crystal & space group & theory & formation energy [eV/atom] \\
\hline
FeCo & P$\bar{6}$m2, hexagonal & PBEsol & 0.1 \\